Computed values

Q: What does PET-OMat-S (machine-learned potential) give for Au1 Mo1 Zr2 (space group Fm-3m, no. 225) (biaxially strained by +3% in the (001) plane)?
A: The minimum optical phonon frequency ω_min at the Γ point (imaginary modes negative) is 112.0 cm⁻¹.

Q: What does r²SCAN give for Sc1 Sn1 Te1 (space group P4/nmm, no. 129) (+1% biaxial (001) strain at constant perpendicular cell length)?
A: The N(E) within ~0.2 eV of EF is 0.471 states/eV per atom, the strain energy per atom is 2.767 meV atom⁻¹ and the mean biaxial stress (tension positive) is 1.649 GPa.

Task: estimate the r²SCAN result for ZnTeO4 (space group P2/c) (remark: doubtful).
Answer: mh* (harmonic average over directions) 1.704 m_0

Task: estimate the r²SCAN result for Na1 Sb1 Te2 (space group R-3m, no. 166).
Answer: V/N 32 A^3/atom